{"compound": "KGdO₂", "space_group": "R-3m, no. 166", "method": "DFT (PBEsol)", "a-axis lattice constant [Å]": 3.497, "cell parameter along the c axis [Å]": 18.50, "density [g/cm3]": 5.807, "avg. NN distance r_NN [Å]": 2.444, "smallest interatomic separation [Å]": 2.330, "observed": "a = 3.51, c = 18.62 Å (α-NaFeO2 type, X-ray powder diffraction), density = 5.73 g/cm³ (α-NaFeO2 type, X-ray density)"}
{"compound": "HgSbTe₂", "space_group": "P-6m2, no. 187", "method": "DFT (PBE)", "a-axis lattice constant [Å]": 5.277, "cell parameter along the c axis [Å]": 6.236, "density [g/cm3]": 6.378, "avg. NN distance r_NN [Å]": 3.046, "smallest interatomic separation [Å]": 3.046}
{"compound": "C15 Au₂Na", "system": "sodium-site arsenic, substitution level 1/8", "method": "DFT (PBE)", "density of states N(E) averaged over approximately E_F ± 0.4 eV [states/eV per atom]": 0.294}
{"compound": "Pt2Si", "space_group": "I4/mmm", "system": "(100) surface, 9.8 Å film", "method": "DFT (PBE)", "density of states N(E) averaged over approximately E_F ± 0.2 eV [states/eV per atom]": 0.420}
{"compound": "ScVSi2S2", "space_group": "P4mm", "system": "neutral S vacancy (next to 4 Sc and 1 V), 24-atom cell, from the pure elements", "method": "MACE-MPA-0 (machine-learned potential)", "defect formation enthalpy ΔH_f [eV]": 2.7}
{"compound": "L21 MnCo₂Si", "system": "cobalt-site iron, doped with 12.5% iron", "method": "DFT-LDA", "density of states N(E) averaged over approximately E_F ± 0.4 eV [states/eV per atom]": 0.579, "spin polarization near E_F [%]": 36.76, "net spin magnetisation per cell [μB]": 18.97, "largest local spin magnetic moment μ_spin [μB]": 2.729}
{"compound": "MoSiC2", "space_group": "P-4m2", "system": "neutral Si vacancy, 32-atom cell, from the pure elements", "method": "MACE-MPA-0 (machine-learned potential)", "defect formation enthalpy ΔH_f [eV]": 2.9}
{"compound": "HfNb₂Mo₃N₆", "space_group": "P-62m, no. 189", "method": "r²SCAN+SOC", "remark": "doubtful: it includes the strain energy of another functional's geometry", "mixing energy relative to NbMoN₂ and HfMoN₂ in the P-6m2 structure [meV/atom]": -12.77}
{"compound": "AuSn2Sb2", "space_group": "P-1", "system": "neutral Au-on-Sb antisite, 30-atom cell, from the pure elements", "method": "PET-OMAD-S (machine-learned potential)", "defect formation enthalpy ΔH_f [eV]": -0.1}
{"compound": "Mg₂Zn₂HF₇", "space_group": "Cm, no. 8", "method": "DFT (PBE)", "density [g/cm3]": 3.765, "avg. NN distance r_NN [Å]": 1.922, "a-axis lattice constant [Å]": 6.569, "unit cell dimension b [Å]": 6.706, "cell parameter along the c axis [Å]": 6.283, "β angle of the conventional unit cell [°]": 92.90}
{"compound": "Ni₂Pt₄GeSi₅", "space_group": "Pm, no. 6", "method": "DFT (PBE)", "density [g/cm3]": 10.86, "avg. NN distance r_NN [Å]": 2.409, "a-axis lattice constant [Å]": 5.964, "unit cell dimension b [Å]": 3.416, "cell parameter along the c axis [Å]": 8.344, "β angle of the conventional unit cell [°]": 91.80}
{"compound": "alpha-cristobalite SiO2", "space_group": "P41212", "system": "(001) surface, 7.0 Å film", "method": "DFT (PBEsol)", "IP [eV]": 8.1, "observed": "SiO2 (amorphous): ionisation energy = 9.4 eV"}
{"compound": "ordered Ga₀.₂₅Al₀.₇₅N", "space_group": "Pmn2₁, no. 31", "system": "neutral aluminum vacancy (site 2 of 3), 32 atoms per supercell", "method": "DFT (PBEsol)", "net spin magnetisation per cell [μB]": 0.998, "largest local spin magnetic moment μ_spin [μB]": 0.318}
{"compound": "Ge₃N₄", "space_group": "I-43d, no. 220", "system": "nitrogen-site oxygen, substitution level 1/16", "method": "DFT (PBEsol)", "substitutional energy [eV]": -0.5}
{"compound": "6R-PbI₂", "system": "2D sheet, 2-layer", "method": "PBE+D3(BJ)", "EA [eV]": 3.8}
{"compound": "GaAl₂As₃", "space_group": "P3m1, no. 156", "system": "neutral arsenic vacancy (next to 3 Al and 1 Ga), +1% equibiaxial strain in (0001) ∥ cubic {111}, supercell size: 54 atoms", "method": "r2SCAN meta-GGA", "remark": "doubtful", "net spin magnetisation per cell [μB]": 0.500, "largest local spin magnetic moment μ_spin [μB]": 0.038}